Calculated properties

With LAK with a full core hole on r²SCAN geometries, we obtain for an O atom (neighbours Ga at 1.80 Å (which has 4 O), Ga at 1.88 Å (5 O), Zn at 1.92 Å (5 O)) in a-InGaZnO$_{4}$ (defect-free, melt-quenched sample 1, broadened by 1 eV, energy scale aligned to the experimental peak of ZnO) (remark: not checked against measurements; a learned potential made the glass) a peak cross-section of the O K-edge absorption (1st of 4 peaks) of 0.92 Mb, a peak cross-section of the O K-edge absorption (2nd of 4 peaks) of 1.00 Mb, a peak cross-section of the O K-edge absorption (3rd of 4 peaks) of 0.74 Mb and a peak cross-section of the O K-edge absorption (4th of 4 peaks) of 0.39 Mb.